Zr5Zn4Ga (P4/mmm, no. 123) by PET-MAD-S 1.6 (machine-learned potential) → lowest q = 0 optical phonon frequency ν_opt (minus sign if imaginary) 52.88 cm^-1
Fe3PtPd2 (Pmmm, no. 47) by GGA-PBEsol → lowest q = 0 optical phonon frequency ν_opt (minus sign if imaginary) 73.55 cm^-1
Sc2Ga3AlN6 (C2/m, no. 12) by GGA-PBEsol → lowest q = 0 optical phonon frequency ν_opt (minus sign if imaginary) 116.0 cm^-1
Nb4B2SnS (P-6m2, no. 187) by GGA-PBEsol → lowest q = 0 optical phonon frequency ν_opt (minus sign if imaginary) 91.95 cm^-1